Computed values

HSE predicts that interstitial K in α-MoO3 (Pnma) (remark: a lower state may be missing; the host's gap is unsure; this method missed its lab check) has an E_CBM - E(+/0) of 0.30 eV. LAK ΔSCF on r2SCAN geometries gives an O atom (neighbours Zn at 1.92 Å (which has 4 O), In at 2.16 Å (5 O), Zn at 2.29 Å (5 O), In at 2.30 Å (6 O); 3.09 Å from the defect) at an O vacancy holding one H (charge +1; as H on metal; the missing O was bonded to 1 In, 1 Ga and 2 Zn; nearest metals Ga at 1.8 Å, Zn at 2.2 Å, In at 2.5 Å, Zn at 2.9 Å and Ga at 3.2 Å) in a-In–Ga–Zn–O with cation ratio In:Ga:Zn = 1:1:2 (remark: not checked against measurements; a learned potential made the glass; without the cell's charged background, about 0.2 eV higher per unit of positive charge) an O 1s BE shift vs. mean O BE of the defect-free film of -0.51 eV. optB86b-vdW on r2SCAN geometries predicts that Co migration by the vacancy mechanism in TiSi2 (Cmcm) (on Ti's site, paired with a vacancy of Ti, axes a < c < b) (remark: not checked against measurements; an upper bound; a lower path may be missing; activation energies built on it missed their lab check) has a diffusion barrier along [100] of 3.84 eV, an upper bound on Em for in-plane migration in (010) of 4.07 eV, an upper bound on the migration barrier for three-dimensional diffusion of 5.68 eV and a highest saddle-point energy for solute jumps, relative to the most stable solute–vacancy pair of 2.34 eV. ωB97X-D3(BJ) gives gaseous PtCp(OH)3 an electric dipole moment of 5.32 D. DD-r2SCAN predicts that Au on Si's site in 3C-SiC (F-43m) (net spin 2 μB at charge +1 and 3 μB at charge 0) (remark: such barriers missed their lab check, and real ones can be far lower) has a nonradiative hole capture barrier in the Marcus approximation, charge state 0 before capture of 0.22 eV. r²SCAN gives Ni at the N position (Ni_N) in hexagonal TaN (P-62m) (remark: not checked against measurements; may not be converged with the cell's size) a solution energy of Ni relative to bulk Ni and N2 of 6.50 eV. B3LYP-D4/C-PCM gives the second transition state in the aqueous cleavage of the Mo-O bond of MoO2(OH)-OMoO2OH (a cluster model of MoO3) by HF2⁻ (2 further explicit waters, etchant at 1 mol/L, a path on which the metal first binds the new group; at this point: Mo-F forms and H transfer) an interatomic distance r(Mo-O) for the bond to the departing group of 1.933 angstrom, a modulus of the imaginary frequency ωi of 274 cm-1, a molybdenum–fluorine separation along the forming bond of 2.473 angstrom and an angle between the incoming and leaving groups at the reaction center of 82 degrees. harmonic transition-state theory on RPBE//rev-vdW-DF2 gives *Ir(CH2CHCH2)3 → *Ir(CH2CHCH2)2(CH2CCH2) + *H on Ir(111) predosed with oxygen to 5.0 atoms nm⁻² (supercell area of 1.61 nm²) (remark: any barrier to entering the layer is left out; may be too fast, as any rise to the separated fragments isn't counted) a log10 of the reactive sticking coefficient at 300 °C, neglecting site blocking by the layer of -10.7. HSE gives a near-interface O interstitial at HfO2 on GaN(0001) (0.3 Å into the GaN from interface 1, the Ga face, (0001), of GaN against HfO2, bonded to 1 Ga + 1 N at charge 0, bonded to 1 Ga + 2 Hf at charge -2) (remark: one site in one model; a metastable level; the defect moves or rebonds away from this site; its depth differs with its charge; this method missed its lab check) a 0/-1 trap level above the GaN valence band edge of 1.87 eV, an EC − Et (0/-1, GaN) of 1.34 eV, a (0/-1) charge transition level above the a-HfO2 VBM of 2.92 eV, an E_CBM(a-HfO2) − ε(0/-1) of 2.63 eV, a -1/-2 trap level above the GaN valence band edge of 0.53 eV and an EC − Et (-1/-2, GaN) of 2.68 eV. PBE0-D3(BJ)/SMD//B3LYP-D4 with no outer waters and a literature proton hydration energy gives the acid dissociation [Ce(H2PO4)2(H2O)6]⁺ ⇌ [Ce(HPO4)(H2PO4)(H2O)4] + 2 H2O + H⁺ in water (ligand, in any protonation state: phosphate) (remark: the same calculation in ωB97M-V/SMD missed its lab check; the method's mean absolute error on like measurements is 4.1 log units) an acid dissociation constant (pKa) at 25 °C of 4.1. harmonic transition-state theory on optB88-vdW//rev-vdW-DF2 predicts that the reaction Rh(acac)(CO)2* + O* → Rh(CH3C(O)CHC(CH2)O)(CO)2* + OH* on Rh(100) (acac: acetylacetonate) (remark: the same calculation in rev-vdW-DF2 missed its lab check on barriers) has a log10 of the forward reaction rate per site in s⁻¹ at unit coverages and 200 °C of 3.1, a log10 of the forward reaction rate per site in s⁻¹ at unit coverages and 300 °C of 4.7, a log10 of the forward reaction rate per site in s⁻¹ at unit coverages and 400 °C of 5.8 and a log10(k_rev/s⁻¹) at 300 °C, per site at unit coverages of 3.9. r²SCAN predicts that a Ga atom (bonded to 5 O; 3.46 Å from the defect) at an O vacancy holding one H (charge -1; as H on metal; the missing O was bonded to 3 Ga; nearest metals Ga at 1.8 Å, Ga at 1.8 Å, Ga at 2.5 Å, Ga at 3.4 Å and Ga at 3.7 Å) in non-crystalline Ga-Zn oxide of metal composition Ga:Zn = 5:1 (remark: not checked against measurements; a learned potential made the glass; metals trap two of the electrons; without the cell's charged background, about 0.2 eV higher per unit of positive charge; with the core hole its sign may differ) has an initial-state Ga 1s core-level binding energy shift relative to the Ga average in the defect-free film of -0.24 eV and a Ga 1s binding energy shift without final-state effects, relative to the same atom in the absence of the defect of 0.08 eV. PBEsol ΔSCF on r2SCAN+rVV10 geometries predicts that a Cl atom (bonded to 3 La of the surface) of reacted SiMe3Cl (split into C3H9Si (on O) and Cl (on La)) on pristine (0001) facet of hexagonal-phase La2O3 (adsorbed at an areal density of 0.83/nm²) (remark: its lab check passed, but had no case like this; other products may be lower; a little less sure, as it converged slowly) has a Cl 2p3/2 core-level binding energy (CLBE, from the surface's pre-adsorption vacuum level, aligned to one measured peak) of 202.44 eV. r2SCAN+rVV10 gives F2 on hydroxyl-covered β-Ga2O3(010), terminal OH density 5.8 nm⁻², bridging OH density 5.8 nm⁻² (adsorbed without dissociation, 0.73/nm²) (remark: not checked against measurements; partly dissociated, with a bond stretched by over 18%; at best metastable, as a reacted form is lower in r2SCAN+rVV10) an adsorption energy (negative if bound) of -0.54 eV. binary-encounter-Bethe (BEB) theory on Hartree-Fock orbitals with an ωB97M-V threshold predicts that gaseous V(tBu)Cl3 (name: (tert-butyl)trichlorovanadium) (remark: not checked against measurements) has a total EI cross section (70 eV) of 21.7 Å², a total EI cross section (100 eV) of 21.2 Å², a total EI cross section (200 eV) of 16.9 Å², a total EI cross section (500 eV) of 9.98 Å² and a total EI cross section (1000 eV) of 6.06 Å². rev-vdW-DF2 predicts that an ordered monolayer of the aminosilane C15H33NSi (O-H* + R-SiMe2(NMe2) → O-SiMe2R* + HNMe2, R = undec-10-enyl) on hydroxylated α-Al2O3(0001), with 15.3 bridging OH per nm² (2.56 molecules per nm², 2 per cell) has a number of gauche torsions along the tails, Ng of 0 per cell, an average number of bonds anchoring the adsorbate to the surface of 1 per molecule and a mean bond length between adsorbate Si and surface O of 1.67 angstrom.